TlSrBiCl6 [P3, No. 143] by r2SCAN+rVV10 -> mass density 5.04 g/cm³, E_coh 3.44 eV atom⁻¹
Ba2SrBr4Cl2 [Pm] by r2SCAN -> mass density 4.45 g/cm³, energy above the convex hull of competing phases 15 meV/atom, E_coh 4.18 eV atom⁻¹
In6WO12 [R-3, No. 148] by evGW0 from r2SCAN -> Eg^dir (evGW₀) 4.07 eV
pseudowollastonite-type barium metagermanate by r2SCAN -> calculated bandgap energy 4.3 eV